Calculated properties

Calculations on a nickel monoaluminide (110) coating on barium fluoride (111) (fluorite structure) with r2SCAN+rVV10 with HSE06 band edges yield an n-type barrier height of 2.64 eV.
With r2SCAN with HSE06 band edges, we obtain for Zr2Ag on InGaAs2(001) (remark: this method failed its lab check) an n-type barrier height of -0.24 eV and a p-type barrier height of 0.75 eV.
With r2SCAN with HSE06 band edges, we obtain for the CdZnTe2 (001)/Pt2Ge interface (remark: this method failed a lab check: a barrier's change between two contacts on one III–V crystal; this method failed a lab check: a barrier's change between two nitrides or other such compounds on Si or Ge) an n-type barrier height of 0.80 eV and a p-type barrier height of 0.67 eV.
Calculations on the β-Ga2O3 (010)/titanium monosilicide interface with r2SCAN with HSE06 band edges (remark: this method failed its lab check) yield an n-type barrier height of 0.10 eV and a p-type barrier height of 4.09 eV.
With r2SCAN+rVV10 with HSE06 band edges, we obtain for I4/mcm Ta2Ni(110) on I41/amd ZrSiO4(110) (remark: this method failed a lab check: a barrier's change between two metals on one substrate) an n-type barrier height of 1.51 eV and a p-type barrier height of 4.98 eV.
Calculations on a L10 platinum manganese (001)/mullite-type Bi2Al4O9 (001) Schottky contact with r2SCAN+rVV10 with HSE06 band edges (remark: this method failed a lab check: a barrier's change between two metals on one substrate) yield an n-type barrier height of 1.36 eV and a p-type barrier height of 2.50 eV.
Calculations on the gallium nitride (000-1)/lanthanum interface with r2SCAN with HSE06 band edges (remark: this method failed its lab check) yield an n-type barrier height of 0.90 eV and a p-type barrier height of 2.25 eV.
Calculations on Ti3Rh5 on AlAs(110) with r2SCAN with HSE06 band edges (remark: this method failed its lab check) yield an n-type barrier height of 0.88 eV and a p-type barrier height of 1.11 eV.
With r2SCAN+rVV10 with HSE06 band edges, we obtain for a trigonal IrGe4 (10-10)/wurtz-kesterite Ag2ZnSiS4 (010) Schottky contact (remark: this method failed a lab check: a barrier's change between two metals on one substrate) an n-type barrier height of 0.79 eV and a p-type barrier height of 2.19 eV.
Calculations on Pnma NiSi(001) on R-3c Ga2O3(01-12) with r2SCAN+rVV10 with HSE06 band edges (remark: this method failed a lab check: a barrier's change between two metals on one substrate) yield an n-type barrier height of 0.90 eV and a p-type barrier height of 3.74 eV.
Calculations on a tantalum (110) coating on Hf-terminated strontium hafnate (101) (orthorhombic perovskite structure) with r2SCAN+rVV10 with HSE06 band edges yield an n-type barrier height of 1.91 eV.
With r2SCAN with HSE06 band edges, we obtain for the α-Ga2O3 (0001)/TaRu interface (remark: this method failed its lab check) an n-type barrier height of 0.13 eV and a p-type barrier height of 4.49 eV.
Calculations on the aluminum nitride (000-1)/strontium interface with r2SCAN with HSE06 band edges (remark: this method failed its lab check) yield an n-type barrier height of 3.48 eV and a p-type barrier height of 2.13 eV.
Calculations on an orthorhombic BaPd (010)/monoclinic scandium disilicate (010) Schottky contact with r2SCAN+rVV10 with HSE06 band edges (remark: this method failed a lab check: a barrier's change between two metals on one substrate) yield an n-type barrier height of 1.51 eV and a p-type barrier height of 4.87 eV.
Calculations on monolayer GeSe on VSe2 with r2SCAN+rVV10 with HSE06 band edges (remark: this method failed a lab check: a barrier's change between two contacts, against spectra) yield an n-type barrier height of 1.681 eV and a p-type barrier height of 0.189 eV.
Calculations on the zinc oxide (10-10)/VPt2 interface with r2SCAN with HSE06 band edges (remark: this method failed its lab check) yield an n-type barrier height of -0.03 eV and a p-type barrier height of 2.53 eV.
With r2SCAN with HSE06 band edges, we obtain for the H-terminated diamond (110)/trimolybdenum silicide interface (remark: this method failed its lab check) an n-type barrier height of 4.82 eV and a p-type barrier height of 0.47 eV.
Calculations on the zinc oxide (0001)/ScGa3 interface with r2SCAN with HSE06 band edges (remark: this method failed its lab check) yield an n-type barrier height of -0.67 eV and a p-type barrier height of 3.17 eV.
With r2SCAN+rVV10 with HSE06 band edges, we obtain for a β-MoTe2 (001)/trigonal hafnium disulfide (0001) Schottky contact (remark: this method failed a lab check: a barrier's change between two metals on one substrate) an n-type barrier height of 0.27 eV and a p-type barrier height of 1.58 eV.
Calculations on a fcc nickel (110)/rhombohedral gallium fluoride (10-14) Schottky contact with r2SCAN+rVV10 with HSE06 band edges (remark: this method failed a lab check: a barrier's change between two metals on one substrate) yield an n-type barrier height of 2.08 eV and a p-type barrier height of 5.69 eV.
Calculations on amorphous Hf0.5Pr0.5O1.27N0.32 on a gallium nitride substrate with r2SCAN with hybrid band edges (remark: a learned potential made the glass; this method failed a lab check: barrier for electrons; 4f levels left out) yield a conduction band offset of Hf0.5Pr0.5O1.27N0.32 with respect to GaN of 1.495 eV.
With r2SCAN with HSE06 band edges, we obtain for the c-BN (001)/V2B3 interface (remark: this method failed its lab check) an n-type barrier height of 2.76 eV and a p-type barrier height of 3.02 eV.
Calculations on a titanium (0001) coating on lithium tantalate (11−20) (lithium niobate structure) with r2SCAN+rVV10 with HSE06 band edges yield an n-type barrier height of 1.01 eV.
Calculations on the cadmium selenide (000-1)/holmium interface with r2SCAN with HSE06 band edges (remark: this method failed a lab check: a barrier's change between two contacts on one III–V crystal; this method failed a lab check: a barrier's change between two nitrides or other such compounds on Si or Ge; 4f levels left out) yield an n-type barrier height of -0.43 eV and a p-type barrier height of 1.84 eV.